Computed values

Sr₂ZrNbO₆ (C2/m) was studied in SevenNet-0 (machine-learned potential), where its bulk modulus B equals 150 GPa. Within BEEF-vdW, NaZnP (P-6m2) is found to have a bulk modulus B of 42 GPa. Hf5RhNi4 (P4/mmm) was studied in MACE-MPA-0 (machine-learned potential), where its bulk modulus B equals 144 GPa. Within rVV10, TaMnPd₆ (P4/mmm) is found to have a bulk modulus B of 174 GPa. SrFe₂Ga₅ (Immm) was studied in PBEsol, where its bulk modulus B equals 70 GPa. Ta₂Ru₃IrCo₂ (Pmm2) was studied in SevenNet-0 (machine-learned potential), where its bulk modulus B equals 250 GPa. Ga4AsTe3 (Cmmm) was studied in PET-OMAD-S (machine-learned potential), where its bulk modulus B equals 60 GPa. Zn₆S₃SeTe₂ (Cm) was studied in PET-MAD-S 1.6 (machine-learned potential), where its bulk modulus B equals 61 GPa. Within r2SCAN+D3(BJ), CdI2-type SiS2 (P-3m1) is found to have a bulk modulus B of 47 GPa. Within PBEsol, Zr₄B₂SbS (P-6m2) is found to have a bulk modulus B of 140 GPa. Within r2SCAN, Cs5CoSeO2 (P4/mmm) is found to have a bulk modulus B of 21 GPa. Within SevenNet-l3i5 (machine-learned potential), GaHfZr₂N₄ (P2/m) is found to have a bulk modulus B of 241 GPa.